First-principles data

Compound, Space group, Case, Theory, Remark, Result
(100)-oriented tetragonal Zr4Ag3 surface, I4/mmm, 5.0 Å slab, r²SCAN+SOC, -, density of states within about 0.2 eV of the Fermi level 1.208 states/eV per atom
monoclinic GeSi5C6, Cm, -, HSE06+D3(BJ), -, density of states within about 0.4 eV of the Fermi level 0.057 states/eV per atom
monoclinic HfZr3Ti4N4, Pm, "neutral N vacancy defect (next to 4 Ti and 2 Zr), relative to the pure elements, supercell of 24 atoms", hybrid DFT (HSE06), doubtful: it includes the strain energy of another functional's geometry, formation energy 4.3 eV
orthorhombic Sc3CAs, Cmcm, "neutral native As interstitial, relative to the pure elements, supercell of 30 atoms", DFT (PBEsol), -, formation energy 1.3 eV